{"formula": "adsorbate-free Ir(111)", "case": "band of the rock of CH3 bonded to Si (the 3rd highest in wavenumber of 3 such; one mode per cell) at the reacting site after the step SiHMe3 → SiMe3* + H*, cell area 1.0 nm²", "xc": "DFT (PBEsol)", "remark": "such values missed their lab check in r2SCAN+rVV10; the product may have lower forms", "band position (harmonic approximation) [cm⁻¹]": 631}
{"formula": "dehydrated a-SiO2 (strained, exposed Si sites, 1.4 free OH nm⁻²)", "case": "surface Si atom (bonded to 4 O, and to O of the adsorbate; 1.5 Å below the adsorbate-free surface's top heavy atom) beside intact adsorbed SiPh(OMe)3, adsorbed at an areal density of 0.69/nm²", "xc": "r2SCAN ΔSCF on r2SCAN+rVV10 geometries", "remark": "its lab check passed, but had no case like this; one small patch, and a learned potential made the glass; the surface is metastable, as it has a lower form; at best metastable, as a reacted form is lower", "E_B(Si 2p3/2) (adsorbate-free surface E_vac = 0, calibrated to one experimental line) [eV]": 109.43, "Si 2p3/2 core-level shift with respect to the substrate line [eV]": 0.62, "Si 2p3/2 BE shift from the substrate line (initial-state part only) [eV]": 0.92, "Si 2p3/2 final-state shift vs. the substrate line [eV]": -0.30}
{"formula": "amorphous InGaZnO4 of low density (4.75 g/cm³)", "case": "Zn atom (bonded to 4 O; 2.04 Å from the defect) at an O vacancy with one H 4.1 Å away (charge +1; as H on metal; the missing O was bonded to 2 Ga and 1 Zn; the metals nearest to the vacant site are Zn at 2.0 Å, Ga at 2.5 Å, Ga at 3.3 Å, In at 3.6 Å and In at 3.7 Å)", "xc": "HSE06 on r2SCAN geometries", "remark": "such values missed their lab check; a learned potential made the glass; includes a lasting rearrangement of the glass", "⁶⁷Zn quadrupolar coupling constant C_Q [MHz]": -33.4}
{"formula": "hydroxylated (001) surface of anatase TiO2 with 4.7 terminal OH groups per nm²", "case": "C atom (in C2H3O2; bonded to 2 O and C) of the adsorbed product of the step OH* + AcOH → OAc* + H2O, adsorbed at an areal density of 0.78/nm²", "xc": "r2SCAN on r2SCAN+rVV10 geometries", "remark": "the real surface's full reconstruction is left out; the product may have lower forms; less sure, as electrons probably drifted into a level that the hole pulls down", "atoms-in-molecules (AIM) charge on C with the core vacancy present and its charge counted [e]": 0.49, "ΔN_Bader of the adsorbate (core-hole state minus ground state, overestimates charge transfer)": 0.27}
{"formula": "splitting of surface-bound CH3CH2OH into surface-bound CH3CHOH and H on the rhodium (111) surface already carrying 1.9 ethylcyclopentadienyl ligands per square nanometer", "case": "surface cell area 1.57 nm²", "xc": "r2SCAN+rVV10//rev-vdW-DF2", "remark": "not checked against measurements; the slab's lower magnetic state isn't used", "reaction energy for separately adsorbed reactants and products [eV]": -0.19}
{"formula": "θ-aluminum(III) oxide", "sg": "C2/m, #12", "case": "H at an interstitial site, total spin moment of 0 μB in the +1 charge state and 1 μB in the 0 charge state", "xc": "DD-r2SCAN", "remark": "one charge is never the lowest (negative U); such barriers missed their lab check, and real ones can be far lower", "classical barrier to hole trapping by the defect in charge state 0, from configuration-coordinate curves [eV]": 0.39}
{"formula": "aqueous [Te(HO2)2(OH)2(H2O)] complex", "case": "square pyramidal, singlet, ligand bound by 2 O, protonated at O ×2; ligand, in any protonation state: peroxide", "xc": "B3LYP-D4/C-PCM with 12 explicit outer waters", "mean tellurium–ligand oxygen bond length [Å]": 2.146, "mean tellurium–oxygen distance for coordinated OH⁻ [Å]": 1.984, "mean Te–O(aqua) distance [Å]": 2.520, "number of hydrogen bonds donated to outer-sphere water molecules": 5, "no. of H-bonds accepted from outer H₂O": 6}
{"formula": "β-gallium sesquioxide", "case": "complex of a Mg substitutional on Ga and a C substitutional on O, charge 0, spin 1/2, on the O site with 3 Ga at a mean 1.91 Å and the Ga site with 6 O at a mean 2.00 Å, about C1 symmetry, nucleus: Ga with 3 O at 1.83 to 1.89 Å and 1 C at 1.93 Å, 1.93 Å from the atom with the most spin", "xc": "hybrid DFT (HSE06)", "remark": "the isotropic part lacks core polarization", "isotropic hf interaction constant a of ⁶⁹Ga [MHz]": -100, "axial hyperfine coupling constant b of ⁶⁹Ga (with A∥ = a + 2b) [MHz]": 9.64}
{"formula": "the reaction N2O* → N2* + O* on Mo(110) precovered with 8.9 Cl per nm²", "case": "1.12 nm² cell", "xc": "harmonic transition-state theory on rev-vdW-DF2", "remark": "this method missed its lab check on clean surfaces' barriers; the layer rearranges into a higher form than its reference, and a lower one may exist; the barrier may be far too high, as the path may not begin at the reactant's lowest pose", "log₁₀(k_−1/s⁻¹), reverse step, per site with θ = 1 for each reacting adsorbate, T = 300 °C": -18.7}
{"formula": "first-order saddle point on the gas-phase ligand-exchange pathway from Co(CH2CHCH2)(CO)3 + TiCl4 to CoCl(CO)3 + Ti(CH2CHCH2)Cl3", "case": "triplet pathway, step 2 of 2", "xc": "ωB97X-D3(BJ)", "titanium–carbon distance for the bond that the reaction forms [Å]": 2.14, "Ti-C MBO (bond formed on reaction)": 1.04}
{"formula": "AlH2(iPr-amd) adsorbed on Al-terminated Ni2Al3(10-11)", "case": "iPr-amd: N,N'-diisopropylacetamidinate", "xc": "rev-vdW-DF2", "Al–N bond length in the adsorbate [Å]": 1.92, "longest C-N bond length in the adsorbate [Å]": 1.58, "longest Al-H bond length in the adsorbate [Å]": 1.64}
{"formula": "RhSi", "sg": "Pnma", "case": "interstitial Cl, most stable site, Cl takes a site of Si and pushes that atom out, Cl next to 4 Rh and 3 Si, host Si displaced off the lattice sites", "xc": "DFT (r2SCAN)", "partial charge on chlorine from Bader analysis [e]": -0.62, "Cl Bader volume [Å³]": 14.7}
{"formula": "nitrogen substituting for oxygen in amorphous gallium zinc oxide with Ga:Zn = 5:1", "case": "in place of an O atom that had three Ga nearest neighbors at 1.84, 1.86 and 2.01 Å", "xc": "HSE06 (relaxed in HSE06)", "remark": "a learned potential made the glass; not checked against measurements, and a related check on crystals missed; the RPA puts such levels lower in energy; one site in one model; may include the glass's own relaxation; includes a lasting rearrangement of the glass", "E_c − ε(−/+) [eV]": 1.60}
{"formula": "NbSi2", "sg": "P6222", "case": "C40 structure, in shear on (0001) along [01-10], other stresses relaxed", "xc": "DFT (PBEsol)", "remark": "not checked against measurements", "engineering shear strain at peak shear stress [%]": 20.5}
{"formula": "gas-phase dissociative electron attachment e⁻ + InCpCl2 → InCl2 + Cp⁻", "xc": "CCSD(T)//ωB97X-D3(BJ)", "remark": "not checked against measurements", "thermochemical threshold at 0 K [eV]": 0.47}
{"formula": "fluorinated monoclinic HfO2(-111), with 18.3 F per nm²", "case": "C atom (bonded to 3 H and C; one of 4 alike) of intact adsorbed SiH3(NiPr2), coverage 0.76 per nm²", "xc": "PBEsol ΔSCF on r2SCAN+rVV10 geometries", "remark": "not checked against measurements; the surface is metastable, as it has a lower form; a bond of the surface opens", "BE(C 1s) − BE(C 1s, C bonded to 3 H and C in SiH3(NiPr2) gas) [eV]": -0.26}